Calculated properties

| Formula | Case | Functional | Remark | Result |
|---|---|---|---|---|
| Si4O5N2 on Si(001) | Si atom (bonded to 1 O at 1.63 Å, 2 N at 1.71 to 1.72 Å and 1 Si at 2.42 Å; 1.4 Å from the defect's centre; 1.0 Å into the amorphous Si4O5N2 from the interface) at an N vacancy (charge 0; spin moment 1 μB; 0.4 Å into the amorphous Si4O5N2 from the interface) in a stack | PBEsol ΔSCF on HSE06 geometries | atoms' shifts narrowly missed their lab check; one small model of the interface; the mean of any spin-split line; the frozen core made Si's shifts 12% too large in test molecules | defect-induced shift in the Si 2p binding energy of the same atom -0.25 eV |
| amorphous SiO$_2$ on an amorphous InGaZnO$_4$ substrate | Si atom (bonded to 3 O at 1.58 to 1.69 Å and 1 Si at 2.39 Å; 1.4 Å from the defect's centre; 2.0 Å into the amorphous SiO2 from the interface) at an O vacancy (charge 0; 3.2 Å into the amorphous SiO2 from the interface) in a stack | PBEsol ΔSCF on HSE06 geometries | atoms' shifts narrowly missed their lab check; one small model of the interface; the frozen core made Si's shifts 12% too large in test molecules | Si 2p chemical shift from the average binding energy in the bulk-like region of the amorphous SiO$_2$ in the absence of the defect -1.37 eV; Si 2p initial-state shift with respect to the average binding energy in the interior of the amorphous SiO$_2$ without the defect -0.63 eV; Si 2p final-state shift, referenced to the mean peak position in the interior of the pristine amorphous SiO$_2$ -0.74 eV |